Task: estimate the r2SCAN with HSE06 band edges result for the Zr_{i} defect in monoclinic ZrO2 (P21/c) (remark: further charges may be stable).
Answer: (4+/3+) level relative to the valence band maximum 2.81 eV, (4+/3+) level's depth below the conduction band minimum 2.40 eV, (3+/2+) level relative to the valence band maximum 3.48 eV, (3+/2+) level's depth below the conduction band minimum 1.73 eV, (2+/+) level relative to the valence band maximum 3.93 eV and (2+/+) level's depth below the conduction band minimum 1.27 eV

Task: estimate the r2SCAN with HSE06 band edges result for Mg on Ga's site in Ga2S3 (Imm2).
Answer: acceptor ionization energy (0/-) 0.83 eV and (0/-) level's depth below the conduction band minimum 1.75 eV

Q: What does r2SCAN with HSE06 band edges give for the Pr_{Sr} defect in Sr2MgMoO6 (strontium magnesium molybdenum oxide) (I4/m) (remark: further charges may be stable; Its formation energy is below zero at every Fermi level, so either the crystal takes up this defect in bulk, or a competing phase that would limit it isn't listed; 4f levels left out)?
A: The (+/0) level relative to the valence band maximum is 2.94 eV and the donor ionization energy (+/0) is 0.60 eV.

Task: estimate the DFT-HSE06 result for the Al_{Ge} defect in triclinic CaGe2O5 (Wyckoff site 1a, x = 0, y = 0, z = 0) (remark: further charges may be stable).
Answer: acceptor ionization energy (0/-) 1.18 eV and (0/-) level's depth below the conduction band minimum 3.44 eV

Q: What does DFT-HSE06 give for the S_{i} defect in ordered Mg0.5Hg0.5S (P3m1)?
A: The (2+/0) level relative to the valence band maximum is 0.51 eV and the (2+/0) level's depth below the conduction band minimum is 1.21 eV.

Q: What does DFT-HSE06 give for S vacancy in SrLaAgSe2S (Cmcm) (remark: further charges may be stable)?
A: The (2+/+) level relative to the valence band maximum is 0.89 eV, the (2+/+) level's depth below the conduction band minimum is 1.42 eV, the (+/0) level relative to the valence band maximum is 0.95 eV and the donor ionization energy (+/0) is 1.36 eV.

Q: What does DFT-HSE06 give for the Br_{Te} defect in Rb2Te3 (rubidium telluride) (Pnma) (4c (0.01, 0.25, 0.7)) (remark: further charges may be stable)?
A: The (+/-) level relative to the valence band maximum is 0.65 eV and the (+/-) level's depth below the conduction band minimum is 0.73 eV.

Task: estimate the DFT-HSE06 result for the La_{Al} defect in Al7BN8 (Cm) (4b (0.34, 0.24, 0.17)).
Answer: (-/2-) level relative to the valence band maximum 4.79 eV and (-/2-) level's depth below the conduction band minimum 0.27 eV

Task: estimate the DFT-r2SCAN result for a nearest-neighbor Mg_{Si}–Ga_{Si} pair in 4H-SiC.
Answer: acceptor ionization energy (0/-) 0.37 eV, (-/2-) level relative to the valence band maximum 0.81 eV and (2-/3-) level relative to the valence band maximum 1.56 eV

Task: estimate the PBE0 result for a nearest-neighbor Si_{N}–Hf_{Si} pair in β-Si3N4.
Answer: (+/0) level relative to the valence band maximum 3.53 eV, acceptor ionization energy (0/-) 3.77 eV and (-/2-) level relative to the valence band maximum 5.04 eV

Q: What does DD-RSH-CAM give for C on O's site in monoclinic Dy2O3 (C2/m) (site 2a at 0 0 0) (remark: 4f levels left out)?
A: The (4+/3+) level relative to the valence band maximum is 3.18 eV, the (4+/3+) level's depth below the conduction band minimum is 3.65 eV, the acceptor ionization energy (0/-) is 3.79 eV, the (0/-) level's depth below the conduction band minimum is 3.04 eV, the (-/2-) level relative to the valence band maximum is 4.40 eV and the (-/2-) level's depth below the conduction band minimum is 2.43 eV.

Task: estimate the DFT-HSE06 result for the Al_{i} defect in Ru3Al2Si3 (ruthenium aluminum silicide) (P-1).
Answer: (3+/+) level relative to the valence band maximum 0.31 eV and (3+/+) level's depth below the conduction band minimum 0.29 eV

Q: What does DFT-HSE06 give for the Br_{Se} defect in 2H-MoSe2?
A: The (+/0) level relative to the valence band maximum is 0.96 eV, the donor ionization energy (+/0) is 0.45 eV, the acceptor ionization energy (0/-) is 1.40 eV and the (0/-) level's depth below the conduction band minimum is 0.02 eV.

Task: estimate the r2SCAN with HSE06 band edges result for Sr on Zn's site in SrZn2(AsO4)2 (P21/c) (site 4e at 0.43 0.07 0.72).
Answer: (+/0) level relative to the valence band maximum 1.16 eV and donor ionization energy (+/0) 3.92 eV

Q: What does r2SCAN+rVV10 with HSE06 band edges give for the Al_{Mo} defect in molybdenite (MoS2) (P63/mmc) (remark: further charges may be stable)?
A: The acceptor ionization energy (0/-) is 0.43 eV and the (0/-) level's depth below the conduction band minimum is 1.05 eV.

Task: estimate the r2SCAN with HSE06 band edges result for the Si_{P} defect in Ca5P8 (calcium phosphide) (C2/m) (Wyckoff site 4i, x = 0.45, y = 0, z = 0.34) (remark: further charges may be stable).
Answer: (+/-) level relative to the valence band maximum 0.17 eV and (+/-) level's depth below the conduction band minimum 1.71 eV

Q: What does r2SCAN with HSE06 band edges give for P on Si's site in Ba2ZnSi2O7 (C2/c)?
A: The (+/-) level relative to the valence band maximum is 5.08 eV and the (+/-) level's depth below the conduction band minimum is 0.83 eV.

Q: What does r2SCAN+rVV10 with HSE06 band edges give for the In_{Sn} defect in ZrSnS3 (zirconium tin sulfide) (Pnma)?
A: The (+/0) level relative to the valence band maximum is 0.60 eV, the donor ionization energy (+/0) is 0.92 eV, the acceptor ionization energy (0/-) is 0.75 eV and the (0/-) level's depth below the conduction band minimum is 0.78 eV.

Task: estimate the r2SCAN+rVV10 with HSE06 band edges result for interstitial H in SiSeS (Cmmm).
Answer: (+/-) level relative to the valence band maximum 1.73 eV and (+/-) level's depth below the conduction band minimum 1.31 eV

Q: What does DFT-HSE06 give for As vacancy in Al4SbAs3 (P-43m)?
A: The (3+/+) level relative to the valence band maximum is 0.12 eV, the (3+/+) level's depth below the conduction band minimum is 1.24 eV, the (+/-) level relative to the valence band maximum is 0.74 eV and the (+/-) level's depth below the conduction band minimum is 0.62 eV.

Task: estimate the DD-RSH-CAM result for the Va_{Cu} defect in Cu2MgSnTe4 (copper magnesium tin telluride) (I-42m).
Answer: acceptor ionization energy (0/-) 0.06 eV and (0/-) level's depth below the conduction band minimum 1.11 eV

Task: estimate the DFT-HSE06 result for the La_{Ga} defect in La3GaO6 (lanthanum gallium oxide) (Cmc21).
Answer: (+/0) level relative to the valence band maximum 0.80 eV, donor ionization energy (+/0) 4.68 eV, (0/2-) level relative to the valence band maximum 4.60 eV, (0/2-) level's depth below the conduction band minimum 0.88 eV, (2-/4-) level relative to the valence band maximum 4.73 eV and (2-/4-) level's depth below the conduction band minimum 0.75 eV

Task: estimate the DFT-r2SCAN result for F on O's site next to a vacancy of Hf in HfO2 (Pca21) (remark: F_O–v_Hf(+1) can rearrange into a lower defect; the host may rearrange around F_O–v_Hf(+1); the host may rearrange around F_O–v_Hf(0); F_O–v_Hf can rearrange into a lower defect).
Answer: (+/0) level relative to the valence band maximum 0.29 eV

Task: estimate the DFT-HSE06 result for the Li_{Zn} defect in chalcopyrite ZnSnP2.
Answer: acceptor ionization energy (0/-) 0.04 eV and (0/-) level's depth below the conduction band minimum 1.63 eV